| Formula | Space group | Theory | Calculated VBM–CBM gap [eV] |
|---|---|---|---|
| orthorhombic BaCdS2 | Pnma | r2SCAN+rVV10 | 2.11 |
| orthorhombic CsSbH2 | Amm2 | r2SCAN+rVV10 | 0.94 |
| Li24V8O31(O2) | Cm | hybrid DFT (HSE06) | 4.60 |
| rhombohedral ordered Ga0.5Al0.5O | R-3m | hybrid DFT (HSE06) | 0.00 |
| rhombohedral YInTe2 | R-3m | hybrid DFT (HSE06) | 0.41 |
| Sc2HfC2Br | P63/mmc | DFT (r2SCAN) | 0.00 |
| triclinic Ag7MgAl7TcF32 | P1 | hybrid DFT (HSE06) | 3.87 |
| orthorhombic Mn5As4 | Cmc2_1 | DFT (r2SCAN) | 0.00 |
| rhombohedral Sr4Ca3PbS8 | R-3m | r2SCAN+rVV10 | 2.55 |
| monoclinic Bi2SCl4 | P2_1/m | hybrid DFT (HSE06) | 2.63 |
| tetragonal CuBeP | P4/nmm | hybrid DFT (HSE06) | 1.27 |
| Ca11HfC24 | C2/m | r2SCANh | 1.10 |